Calculated properties

We ran DFT (r2SCAN) on Mg₃Mo (#164) and found that its volume is 19.1 A^3/atom.

We ran DFT (r2SCAN) on MgB₂C₆ (#22) and found that its G-modulus is 98 GPa and its Young's modulus (Y) is 244 GPa.

We ran r²SCAN+rVV10 on ScSiBi₄ (#129) and found that its total magnetic moment per atom is 0.00 Bohr magnetons per atom.

When BaAgZnO3 (Pmm2) is calculated with DFT (r2SCAN), the volume is 14.8 A^3/atom.